Simulation summary

amorphous SiO2 with 4.1 OH per nm², tetrakis(tert-butoxo)hafnium adsorbed on a full inhibitor layer of (dimethylamino)trimethylsilane (bound by SiMe3(NMe2) + H* → SiC3H9* + C2H7N; 2.8 per nm²), 1.45 nm² cell by optB88-vdW//r2SCAN+rVV10 (remark: not checked against measurements; one patch of a glass that a learned potential made; the slab has a lower form) => energy change on adsorption of the intact molecule (negative if bound) -1.20 eV